Q: What does HSE06 give for Ba3Zn5In2O11 (F-43m)?
A: The magnetic moment is 0.00 μB per atom.

Task: estimate the PBEsol result for orthorhombic Cu2S4SnTl2 (Ibam).
Answer: magnetic moment 0.00 μB per atom

Q: What does r2SCAN give for monoclinic Ge3La3Li (C2/m)?
A: The magnetic moment is 0.00 μB per atom.

Q: What does r2SCAN give for beta-BaP2Zn2?
A: The magnetic moment is 0.00 μB per atom.